Computed values

crystal & system & theory & remark & dipole moment per step-edge period μ$_{step}$ (positive for a work function decrease) [D] \\
\hline
CoSi2 & open step along [11-2] on the (111) surface, fluorite structure, unreconstructed, terrace ending in a whole Si-Co-Si layer, one layer high, from the vicinal (597) surface with terraces 13.2 Å wide, lowest-energy edge termination in PBEsol at midway chemical potentials, whose least coordinated atom is Si with 5 neighbours, with 1 more Si atom per period than the crystal and its terraces would have & LDA on rescaled PBEsol geometries & rough, as it depends on the slab's thickness; such dipoles came out smaller than the few measured ones & 0.249 \\